Calculated properties

Crystal	Symmetry	Theory	Remark	Result
Ti5Mn4Al	P4/mmm, tetragonal	r2SCAN	-	bandwidth of spin-wave excitations 395 meV
Hf5Fe4Ru	P4/mmm, tetragonal	r2SCAN	-	bandwidth of spin-wave excitations 351 meV; spin-wave velocity along the fastest direction 66 km s⁻¹
MgZrCo	Cmcm, orthorhombic	r2SCAN	With all its spins parallel, the crystal lies 15 meV per spin above this order in r2SCAN, which is far less than in the model. So its spins don't follow the model, and none of these values can be relied on	bandwidth of spin-wave excitations 299 meV; spin-wave velocity along the fastest direction 86 km s⁻¹
Zr3Fe2	P4/mmm, tetragonal	r2SCAN	With all its spins parallel, the crystal lies 14 meV per spin above this order in r2SCAN, which is far less than in the model. So its spins don't follow the model, and none of these values can be relied on	bandwidth of spin-wave excitations 413 meV